Calculated properties

Within r²SCAN with HSE06 band edges, Sb on Ge's site in GeSiS4 in I-4 is found to have a zero phonon line (hole capture at charge 0) of 1.82 eV, a relaxation energy (hole capture at charge 0) of 0.73 eV, a mean phonon energy (hole capture at charge 0) of 28 meV, a lower bound on the Huang Rhys factor (hole capture at charge 0) of 26.3, a classical barrier to nonradiative capture (hole capture at charge 0) of 0.40 eV and an emission peak if radiative (hole capture at charge 0) of 1.09 eV. Within r²SCAN with HSE06 band edges, a substitutional Tb impurity at the Te site in Ta$_{2}$O$_{9}$Te$_{2}$ in P2$_{1}$/c (site 4e at 0.46 0.06 0.83, in the growth that favours it most) is found to have a formation energy with Fermi level in mid gap of 1.99 eV. A random alloy of YSi0.233Ga0.767 in Cmcm was studied in r2SCAN, where its energy of formation equals -0.81 eV/atom. Within r²SCAN with HSE06 band edges, an O vacancy in MoSr$_{3}$O$_{6}$ in P2$_{1}$/c (site 4e at 0.18 0.05 0.28, in the growth that favours it most) (remark: further charges may be stable; From another starting structure this defect rearranged the whole cell, so a lower form exists, its energies are upper limits, and its levels may be wrong) is found to have a formation energy with Fermi level in mid gap of -1.36 eV. Diffusion of Ti-site Zr via Ti vacancies in anatase TiO$_{2}$ (4- charge state) was studied in RPA+ on HSE06's orbitals (remark: The r2SCAN search in 96 sites also met a path whose top is at only about 2.0 eV; In earlier runs, with structures that HSE06 relaxed itself, its barrier was 2.70 eV, so r2SCAN's may not suit this or the later methods; this method missed its lab check), where its migration barrier (in all three dimensions) equals 2.61 eV. Within r2SCAN, the (11-20) surface of Zr2Co12P7 in P-6 (ending in Co over Zr2P, Co, CoP and CoP) is found to have a work function of 3.75 eV. Within r2SCAN, the (210) surface of CaAgSb in Pnma (ending in Sb over Ca) is found to have a calculated gap at face of 0.18 eV. A random solid solution of Ni$_{0.625}$Zn$_{0.375}$TiO$_{3}$ in R-3 was studied in r²SCAN+U, where its mean sizes of spin moments in atomic spheres (Ni) equals 1.69 μB. the alpha-SnS (011) surface in Pnma (outermost layer S, subsurface Sn) was studied in r²SCAN+rVV10, where its surface energy equals 0.50 J/m2. the V$_{2}$Ca$_{2}$O$_{7}$ (010) surface in C2/m (outermost layer Ca, subsurface 2 O, from the bulk band edges) was studied in r2SCAN, where its electron affinity equals 2.40 eV. the Y$_{5}$Ge$_{3}$ (10-11) surface in P6$_{3}$/mcm (outermost layer 2 Y, subsurface Ge) was studied in r2SCAN, where its work function equals 2.90 eV. A Si vacancy in orthorhombic antiperovskite Ca$_{3}$SiO in Pnma was studied in DD-RSH-CAM (remark: further charges may be stable), where its transition level above valence band (+2/+1) equals 0.52 eV, its transition level below conduction band (+2/+1) equals 0.01 eV, its transition level above valence band (+1/0) equals 0.54 eV and its transition level below conduction band (+1/0) equals 0.00 eV. Al on Mg's site in AgMgAsO4 in I-4 (in equilibrium with the phases into which the crystal would decompose) was studied in r²SCAN with HSE06 band edges (remark: further charges may be stable), where its formation energy with Fermi level in mid gap equals 0.33 eV. Within r2SCAN, the (110) surface of Nb5Te4 in I4/m (ending in Te over Nb) is found to have a tensile surface stress averaged over directions of -0.6 N/m. A N vacancy in LaCN$_{2}$F in Cmcm was studied in r²SCAN with HSE06 band edges, where its transition level above valence band (+1/0) equals 3.31 eV, its transition level below conduction band (+1/0) equals 0.64 eV, its transition level above valence band (0/-1) equals 3.51 eV, its transition level below conduction band (0/-1) equals 0.45 eV, its transition level above valence band (-1/-2) equals 3.56 eV and its transition level below conduction band (-1/-2) equals 0.40 eV. Within r2SCAN, the (114) surface of D023 MnPd3 in I4/mmm (ending in MnPd3 over MnPd3) is found to have an outer atoms move out from slab middle (Mn) of -0.07 Å and an outer atoms move out from slab middle (Pd) of -0.01 Å. the Ga$_{2}$SrSb$_{2}$O$_{7}$ (01-12) surface in R32 (outermost layer a half-occupied layer of O, subsurface Sb) was studied in r2SCAN, where its outer atoms move out from slab middle (O) equals -1.25 Å. A substitutional Ga impurity at the Mg site neighboring a substitutional B impurity at the Mg site in MgO in Fm-3m was studied in HSE06, where its transition level above valence band (+2/0) equals 5.09 eV and its transition level below conduction band (+2/0) equals 1.45 eV. the monoclinic Gd$_{2}$O$_{3}$ (20-1) surface in C2/m (outermost layer O, subsurface O and 2 Gd, from the bulk band edges) was studied in r2SCAN, where its ionization energy equals 6.16 eV. Within r²SCAN+rVV10, InPbBr$_{3}$ in P2$_{1}$/m is found to have an energy of formation of -0.89 eV/atom. Within r2SCAN, a (010)-oriented surface of La-123 (Cu$_{3}$LaBa$_{2}$O$_{7}$) (outermost layer Ba$_{2}$LaO$_{3}$, subsurface Cu$_{3}$O$_{4}$ and, on the other side, outermost layer Cu$_{3}$O$_{4}$, subsurface Ba$_{2}$LaO$_{3}$) is found to have a mean surface energy of 1.03 J/m² and a mean tensile surface stress averaged over directions of 2.0 N/m. A substitutional Ba impurity at the Cs site in CsK$_{2}$HoP$_{2}$O$_{8}$ in P-3m1 was studied in r²SCAN with HSE06 band edges (remark: 4f levels left out), where its transition level above valence band (+1/0) equals 5.26 eV and its transition level below conduction band (+1/0) equals 1.54 eV. the VKO$_{3}$ (100) surface in Pbcm (outermost layer O, subsurface O, V and O, from the bulk band edges) was studied in HSE06, where its electron affinity equals 5.03 eV. A Sn vacancy in chalcopyrite SnMgAs$_{2}$ in I-42d (in the growth that favours it most) was studied in r²SCAN+rVV10 with HSE06 band edges (remark: further charges may be stable), where its formation energy with Fermi level in mid gap equals 2.07 eV.